Computed values

Within transition-state theory on rev-vdW-DF2//r2SCAN+rVV10, the reaction hexyne → C6H9* + H* (by C-H scission; hexyne = 3-hexyne) on bare Pt(111) (1.07 nm² cell, gas at 10 Pa) (remark: this method missed its lab check on sticking probabilities; assumes that the H is carried off; its electronic state is in doubt) is found to have a log₁₀ of the net reaction rate per surface site (s⁻¹) at 150 °C, side reactions ignored of 3.6, a log₁₀ of the net reaction rate per surface site (s⁻¹) at 250 °C, side reactions ignored of 4.4, a log₁₀ of the net reaction rate per surface site (s⁻¹) at 350 °C, side reactions ignored of 4.4 and a log₁₀ of the net reaction rate per surface site (s⁻¹) at 450 °C, side reactions ignored of 4.3. the O-site N dopant in a-InGaZnO4 (first coordination shell of the O site before defect formation: Ga 1.90 Å, Zn 2.13 Å, In 2.18 Å, In 2.25 Å) was studied in r2SCAN meta-GGA (remark: a learned potential made the glass; not checked against measurements, and a related check on crystals missed; a single hole may be bound too weakly; one site in one model), where its U_eff equals 0.16 eV. an isolated slab with 6 metal-atom layers built from bulk non-polar Pbcn Hf0.5Zr0.5O2 in the (100) orientation (hkl relative to a 4.9 Å × 5.7 Å × 5.2 Å cell, alternating Hf and Zr cation planes, each surface covered with 1 H2O per 30 Å² cell) was studied in LDA on r2SCAN+rVV10 geometries (remark: the same calculation in r2SCAN+rVV10 missed its lab check), where its γ_surf (mean of both faces, relative to the crystal and free H2O at 0 K) equals 0.86 J m⁻² and its E_ads per H2O on the clean slab (negative if exothermic) equals -2.225 eV. Within ωB97M-V/SMD//B3LYP-D4 with no outer waters, the substitution of H2O in [Mg(H2O)6]²⁺ by F⁻ to give [MgF(H2O)5]⁺ in water (remark: this method missed its lab check; the method's mean absolute error on like measurements is 8.1 log units) is found to have a log10 of the complex formation constant at 25 °C of 14.0 and a standard Gibbs free energy change for the reaction at 25 °C of -79.9 kJ/mol. Within DD-PBE0 on r2SCAN geometries, an extra Ru atom in phosphosilicate glass with one P to eight Si (charge +1, Fermi level at mid-gap, mean over cells' lowest sites) (remark: not checked against measurements; the glass is a bond-switching model) is found to have an incorporation energy relative to an isolated Ru atom of -2.29 eV. a Si dangling bond (backed by one Ge, one O and one Si) with As in place of the Si near the interface of HfO2/SiO2 on Si0.75Ge0.25(001) strained to Si (0.6 Å into the Si0.75Ge0.25 from interface 1, the upper (001) face of Si0.75Ge0.25 against SiO2) was studied in HSE06 hybrid DFT (remark: one site in one model), where its total spin moment in charge state -1 equals 1 μB, its nearest-neighbour distance of the As atom (As–Si), q = -1 equals 2.353 angstrom, its intrinsic atomic orbital charge, As atom, q = -1 equals -0.03 e and its peak single-atom spin from Hirshfeld population analysis, on As, in the -1 charge state equals 0.65 μB. An N atom (in H7NSi3; bonded to 3 Si, and to W of the surface) of reacted trisilylamine (split into H8NSi3 (on W) and H (on W)) on bare W(110) (coverage 0.88 per nm²) was studied in PBEsol ΔSCF on r2SCAN+rVV10 geometries (remark: its lab check passed, but had no case like this; other products may be lower), where its binding energy Eb of the nitrogen 1s level with respect to the Fermi energy after calibration to one experimental line equals 397.58 eV. An O atom (bonded to 3 Ga; 2.94 Å from the defect) at an O vacancy (charge 0; the missing O was bonded to 2 Ga and 1 Zn; nearest metals Ga at 1.4 Å, Zn at 1.8 Å, Ga at 2.1 Å, Ga at 3.3 Å and Zn at 3.3 Å) in amorphous Ga-Zn oxide (Ga:Zn = 1:1) was studied in LAK on r2SCAN geometries (remark: such values missed their lab check; a learned potential made the glass), where its nuclear quadrupole coupling constant C_Q of ¹⁷O equals 5.48 MHz. the elementary step AlH(CH3)2F* + RhF5* → Al(CH3)2F* + RhHF5* on Al/Rh-terminated RhAl(110) was studied in rev-vdW-DF2 (remark: this method missed its lab check; a pose with a barely broken bond is lower; only an estimate, as no saddle converged; further bonds break past the saddle; the top lies below the separated reactants or products), where its activation barrier with respect to the separately adsorbed reactants equals 0.46 eV. Within DFT-LDA, layered hexagonal (held flat) AlN with Mg on 4.17% of the cation sites and Hf on 4.17% of the cation sites (stress-free, one quasi-random Al44Mg2Hf2N48 cell) (remark: not checked against measurements) is found to have an energy referenced to the wurtzite polymorph of 144.1 meV per formula unit. Within LAK + Boltzmann transport with a constant relaxation time, Li4Sr3Sb4 (space group Immm) (r2SCAN-optimized geometry with lattice parameters a < b < c) (remark: the same calculation in r2SCAN missed its lab check on Hall coefficients for a constant mean free path; without dispersion, so weakly bound layers or chains may lie too far apart; its Fermi surface is small, so slight doping could change this greatly; a component's sign depends on the scattering that is assumed; so anisotropic that a polycrystal's value can lie far from the mean) is found to have an ordinary RH (B ∥ a, B → 0, 295 K) of 145 ×10⁻¹⁰ m³/C, an ordinary RH (B ∥ b, B → 0, 295 K) of 320 ×10⁻¹⁰ m³/C, a weak-field ordinary Hall constant at 295 K for a c-axis field (positive if hole-like) of 90.6 ×10⁻¹⁰ m³/C and a direction-averaged ordinary low-field Hall coefficient RH at 295 K (negative for electrons) of 185 ×10⁻¹⁰ m³/C. Within rev-vdW-DF2 with HSE06 band edges, Mg substituting for Al in AlAs (each chemical potential set to the energy per atom of the pure element) (remark: not checked against measurements) is found to have a formation energy with the Fermi level at midgap of 0.45 eV and a lowest-formation-energy charge state at midgap of -1 e.